DFT-r2SCAN run on (120) BaLaAlO4 surface (No. 19) finished: γ_surf = 1.16 J m⁻²
DFT-r2SCAN run on Lu2Zn4ThO4S5 (No. 119) finished: calculated density = 6.04 g/cc, decomposition energy (negative if stable) = 49 meV per atom, energy of cohesion = 5.20 eV per atom
DFT-r2SCAN run on Ca4LaPd3 (I4/mcm), (105) surface (remark: perhaps lowered by a distortion) finished: γ_surf = 0.67 J m⁻²
DFT-r2SCAN run on Nb7Co6Pt2Au4Hg2Sn7 (Amm2) finished: E_form = -0.22 eV per atom
DFT-HSE06 run on MgBe2Se3 (No. 44) finished: computed bandgap energy = 3.47 eV
RPA, on RPBE's structures run on (001) LuHf2IrGeAs surface (No. 59), sites: 1 finished: adsorption energy of CO in the random phase approximation = -0.48 eV
DFT-r2SCAN run on In2CrTe4 (No. 5) finished: shear modulus G = 12 GPa, elastic modulus (E) = 30 GPa
DFT-r2SCAN run on Sr3LuScO6 (No. 5) finished: E_form = -3.22 eV per atom